DFT results

Ta₂NbC₃ in Cmmm, #65 | r2SCAN | energy of formation -0.72 eV/atom
Li₃N in P6/mmm, #191, (0001) plane strained biaxially by -1% | r2SCAN | energy relative to the unstrained cell 1.167 meV/atom | mean in-plane stress, positive in tension -1.740 GPa